Computed values

PBE+D3(BJ) predicts that AlLiS2 (C2) has a unit-cell parameter a of 5.524 Å, a b of 5.523 Å, a lattice parameter c of 4.824 Å, a calculated density of 2.213 g/cm3, a nearest-neighbor distance averaged over all atoms of 2.312 Å and an average bond length from Al to its 4 closest atoms of 2.312 Å. GGA-PBEsol gives rutile GeO2(101) (P4_2/mnm) (thickness t = 7.3 Å) a specific surface energy of 1.61 J/m2. GGA-PBEsol predicts that L12 Pd3Fe(111) (Pm-3m) (thickness t = 6.6 Å) has a specific surface energy of 1.78 J/m2. LDA predicts that BiAlNi2 (Pmn2_1) has a volume of 15.0 Å^3/atom.